Calculated properties

PET-OMat-S (machine-learned potential) predicts that orthorhombic Ag4GaY (space group Cmmm) (remark: without LO-TO splitting) has an ω_max(Γ) of 210 cm-1. CHGNet 0.3.0+D3(BJ) (machine-learned potential) gives monoclinic C24H16 (space group P21) (under 2 GPa) (remark: doubtful: it relaxed to a cell whose proportions differ from the given one's by over 8%; without LO-TO splitting) an ω_max(Γ) of 3196 cm-1. r²SCAN gives tetragonal Fe2MnNi4Pt (space group P4/mmm) (remark: without LO-TO splitting) an ω_max(Γ) of 304 cm-1. PET-OMAD-S (machine-learned potential) predicts that Al4SSe5 (space group C2/m) (remark: without LO-TO splitting) has an ω_max(Γ) of 404 cm-1. MACE-MPA-0 (machine-learned potential) gives tetragonal CdHgMn2S4 (space group I-42m) (remark: without LO-TO splitting) an ω_max(Γ) of 275 cm-1. PET-MAD-S 1.6 (machine-learned potential) gives SbIn3S4Te2 (space group Cm) (remark: without LO-TO splitting) an ω_max(Γ) of 347 cm-1. MACE-MPA-0 (machine-learned potential) predicts that tetragonal In4SiTi5 (space group P4/mmm) (remark: without LO-TO splitting) has an ω_max(Γ) of 323 cm-1. rigid-ion Morse (force field) predicts that orthorhombic Al4GeO10Zr (space group Amm2) (remark: without LO-TO splitting) has an ω_max(Γ) of 1066 cm-1. r²SCAN predicts that rhombohedral Hg3MgSTe3 (space group R3m) (remark: without LO-TO splitting) has an ω_max(Γ) of 264 cm-1. Stillinger-Weber (force field) gives Zn3HgS3Se (space group Amm2) (remark: without LO-TO splitting) an ω_max(Γ) of 445 cm-1. MACE-MPA-0 (machine-learned potential) gives orthorhombic Ga3TiW2 (space group Cmmm) (remark: without LO-TO splitting) an ω_max(Γ) of 294 cm-1. PBEsol gives tetragonal Ni3PdV2 (space group P4/mmm) (remark: without LO-TO splitting) an ω_max(Γ) of 297 cm-1.